Q: What does SevenNet-l3i5 (machine-learned potential) give for a two-dimensional (2D) nanosheet of SnSe (isotropic in-plane strain of +3%)?
A: The E_strained − E_unstrained is 8.728 meV/atom and the mean normal membrane stress (tension positive) is 0.920 N/m.

Task: estimate the r²SCAN result for YIn2AlO6 [R3] (+1.6% uniaxial deformation along [0001]).
Answer: reciprocal of the direction-averaged inverse hole effective mass 2.317 m_e, E_strained − E_unstrained 1.748 meV/atom and tension-positive uniaxial stress 3.160 GPa

Q: What does SevenNet-l3i5 (machine-learned potential) give for InS [Fm-3m]?
A: The GH is 18.58 GPa, the VRH Young's modulus is 49.29 GPa, the C11 is 94.58 GPa, the C12 is 23.63 GPa, the C44 is 11.68 GPa and the Hill-averaged Poisson ratio is 0.326.

Q: What does GGA-PBEsol give for Ag2In3 [C2/m]?
A: The mean distance between the silver site and the 6 closest atoms is 2.905 Å.

In experiments on MgO (NaCl type, Fm-3m), the band gap is 8.0 eV.
Task: estimate the TPSS result for MgO [P6_3mc].
Answer: calculated Eg^dir 3.574 eV

Q: What does GGA-PBE give for SrLaScO4 [I4mm]?
A: The formation enthalpy is -3.38 eV per atom.

Q: What does r²SCAN give for CuAu-I-type MnNi (at 3 GPa)?
A: The net spin moment is 0.00 μ_B/atom.

Q: What does GGA-PBEsol give for Sr2LaTaO6 [Pmm2]?
A: The average volume per atom is 17.1 Å³/atom.

Task: estimate the PW91 result for CsCl-type IrGa [Pm-3m] (remark: doubtful: differences from other cells or methods may come from unequal k-meshes, smearings or other settings).
Answer: GH 62.87 GPa, VRH Young's modulus 172.4 GPa, C11 300.1 GPa, C12 183.9 GPa, C44 66.29 GPa and Hill-averaged Poisson ratio 0.371

Q: What does SevenNet-0 (machine-learned potential) give for GaAlBAs3 [P3m1]?
A: The lowest optical phonon frequency at Γ (imaginary shown as negative) is 60.44 cm⁻¹.

Task: estimate the GGA-PBEsol result for ordered Ga0.5Al0.5N [P3m1].
Answer: structural energy difference relative to the R3m form -10.61 meV/atom

Q: What does GGA-PBE give for Sr2TiPbO6 [Amm2] (at 3 GPa)?
A: The average volume per atom is 14.0 Å³/atom.